Simulation summary

We ran DFT-PBEsol on the (110) surface of zinc-blende CdSe in F-43m (12.9 Å film) and found that its VBM depth below vacuum is 5.67 eV. As measured, CdSe (phase not stated) has an ionisation energy of 6.62 eV (single crystal, (110) face, 1x1 surface).
We ran DFT-PBE on As2SbTe3 in P3m1 and found that its lattice parameter a is 4.158 angstrom and its cell parameter along the c axis is 23.48 angstrom.
We ran r2SCAN+rVV10 on S$_\text{Te}$ (next to 2 Hf and 1 Te) in a sheet of HfTe$_5$ (10% S-doped) (remark: doubtful: the k-mesh, or the interpolation on it, may be too coarse) and found that its work function φ is 4.53 eV.
We ran r2SCAN+D4 on a (100)-oriented surface of byströmite (MgSb$_2$O$_6$) (4.7 Å thick film) and found that its conduction band minimum below the vacuum level is 6.11 eV.